Simulation summary

PET-OMat-S (machine-learned potential) run on BN (space group P-6m2, No. 187), two-dimensional (2D) nanosheet, 1L (remark: doubtful: it includes the strain energy of another functional's geometry) finished: ΔE_f = -1.33 eV/atom
PBE+D3(BJ) run on ScSb₃SeTe₅ (space group Cm, No. 8), two-dimensional (2D) nanosheet, 1L (remark: doubtful) finished: VBM depth below vacuum = 4.75 eV
r²SCAN run on Sn₃Ge₃Si₂ (space group Fmm2, No. 42) finished: ΔE_f = 0.08 eV/atom
r²SCAN run on CdMg₂O₃ (space group P2₁/m, No. 11) finished: cell volume per atom = 10.6 Å^3/atom
HSE06@PBE run on Mo₂WS₂Se₄ (space group Cm, No. 8) finished: computed band gap = 1.26 eV
MACE-MPA-0 (machine-learned potential) run on ScInAl2O6 (space group R3) finished: elastic tensor component C44 = 92.41 GPa, polycrystalline Poisson's ratio ν (Hill average) = 0.261, aggregate compressional wave velocity V_P = 7.734 km s⁻¹, isotropic aggregate V_S = 4.401 km s⁻¹, θ_D from elastic constants = 669.4 K
GGA-PBEsol run on SnTe₂ (space group I4₁/amd, No. 141) finished: density of states N(E) averaged over approximately E_F ± 0.4 eV = 0.631 states/eV per atom
AM05 run on TiN, (001) face, slab thickness = 12.8 Å finished: density of states N(E) averaged over approximately E_F ± 0.2 eV = 0.358 states/eV per atom